First-principles data

Formula	Space group	Case	expt.	Theory	Remark	Ionization potential (IP) [eV]
Si5C3Ge2	C2	(100) surface, 11.4 Å film	-	r2SCAN	doubtful: the cells may differ in a second way, such as a distortion that only some of them made, so their differences needn't come from the stated change	4.70
orthorhombic tridymite (O2Si)	C2221	(110) face, film 4.4 angstroms in thickness	O2Si (amorphous): ionisation energy 9.4 eV	HSE06@PBE	-	9.75
MoSSe	P-3m1	2D sheet, N = 2 layers	-	r2SCAN	-	4.68
ordered MoS1.5Te0.5	-	2D sheet	-	r2SCAN	-	5.62
WMoS4	C2/m	sheet, 1 layer	-	PBE+D3(BJ)	-	5.77
beta-InSe	-	2D sheet, N = 2 layers	-	PBE+D3(BJ)	-	5.67
InAs	-	(110) film, about 9 Å thick, with P for the outermost As	-	PBEsol	-	5.12
AgOPTh	-	(100)-cut slab, thickness ≈ 8 Å, indices referred to the ordered cell, Hf substituted for the outermost Th	-	HSE06	-	4.27
β-Cu2HgI4	I-42m	(101) surface, 11.1 Å film	-	PBEsol	-	5.27
AlBN2	R3m	(11-20) face, film 7.1 angstroms in thickness	-	HSE06@PBE	-	5.74
SV	Pnma	(100) face, film 5.8 angstroms in thickness	-	PBEsol	-	4.85
NaSbZn	P4/nmm	(100) face, film 8.8 angstroms in thickness	-	r2SCAN	-	3.55
AlAs3Ga2	Imm2	(100) face, film 10.2 angstroms in thickness	-	PBE0@PBE	-	5.81
Ge2N2O	Cmc21	(110) face, film 19.7 angstroms in thickness	-	HSE06@PBE	-	7.55
AsO4P	Pnma	2D sheet, N = 2 layers	-	LDA	-	9.00
Al2O3	R-3	(11-20) surface, 7.3 Å film	-	PBE	-	7.26
ordered Cd0.5Zn0.5Se	Cm	(010) face, film 6.2 angstroms in thickness	-	PBEsol	-	5.82
Bi4Sb2Te9	-	2D sheet	-	r2SCAN	-	5.28
GeSb2Se4	-	neutral Se on the Ge site (SeGe) in a sheet, supercell of 28 atoms	-	rev-vdW-DF2	doubtful	4.89
ordered ZnSe0.5Te0.5	P3m1	(11-20) face, film 4.1 angstroms in thickness	-	WC	-	5.76
AgAl3Cu2O6	C2/m	(100) face, film 19.4 angstroms in thickness	-	PBE+D3	doubtful	5.31
β-AlGaO3	C2/m	(100) surface, 11.8 Å film	-	LDA	-	7.20
anticotunnite Na2S	-	(010) face, film 6.5 angstroms in thickness	-	LDA	-	4.24
cubic BaCl2	Fm-3m	(110) face, film 7.7 angstroms in thickness	-	PBEsol+D3(BJ)	-	5.68